Computed values

Formula  Space group  Method  Remark  Result
barium hafnium vanadium oxide BaHfV2O8  P-3m1  LDA  doubtful  directionally averaged hole effective mass (harmonic mean) 2.026 mₑ
ordered Cs0.5Rb0.5I0.5Br0.5  Imm2  TASK  doubtful  directionally averaged hole effective mass (harmonic mean) 1.980 mₑ
Zr3S5Te  P31m  LDA  doubtful: the gap is so narrow that the bands may be inverted  directionally averaged hole effective mass (harmonic mean) 0.458 mₑ
BaCaPH  P63mc  TASK  doubtful  directionally averaged hole effective mass (harmonic mean) 1.934 mₑ
AgGaSTe  I212121  rev-vdW-DF2  -  directionally averaged hole effective mass (harmonic mean) 0.518 mₑ
Tl6AsPO8  P3  PBEsol  -  directionally averaged hole effective mass (harmonic mean) 1.315 mₑ; isotropic shear modulus μ (Hill approximation) 8.51 GPa; isotropic Young's modulus in the Voigt–Reuss–Hill (VRH) scheme 20.06 GPa; max. Γ phonon freq. (computed cell) 976.0 cm-1; energy of mixing ΔE_mix (reference states: Tl3PO4 and Tl3AsO4, both in space group P63) 0.068 meV/atom; Poisson's ratio (Voigt–Reuss–Hill average) 0.178
vanadium cobalt silicide VCoSi  F-43m  PBEsol  -  directionally averaged hole effective mass (harmonic mean) 0.670 mₑ; isotropic shear modulus μ (Hill approximation) 112.3 GPa; isotropic Young's modulus in the Voigt–Reuss–Hill (VRH) scheme 285.9 GPa; C11 348.5 GPa; C12 140.3 GPa
ordered TlCl0.4Br0.6  C2/m  PBEsol  doubtful  directionally averaged hole effective mass (harmonic mean) 0.376 mₑ
magnesium aluminum tin arsenide MgAl2SnAs4  I-42m  r2SCAN  -  directionally averaged hole effective mass (harmonic mean) 0.248 mₑ; max. Γ phonon freq. (computed cell) 353.5 cm-1
lanthanum yttrium tungsten nitride LaYW2N6  Amm2  HLE16  doubtful  directionally averaged hole effective mass (harmonic mean) 1.667 mₑ
Cs2Ag2SeTe  P4mm  vdW-DF  doubtful  directionally averaged hole effective mass (harmonic mean) 0.706 mₑ
NaLi2Ac3Sb3H3  R3  PBEsol  -  directionally averaged hole effective mass (harmonic mean) 0.864 mₑ; isotropic shear modulus μ (Hill approximation) 39.57 GPa; isotropic Young's modulus in the Voigt–Reuss–Hill (VRH) scheme 96.06 GPa; max. Γ phonon freq. (computed cell) 749.9 cm-1; energy of mixing ΔE_mix (reference states: LiAcSbH and NaAcSbH, both in space group P3m1) 1.625 meV/atom; Poisson's ratio (Voigt–Reuss–Hill average) 0.214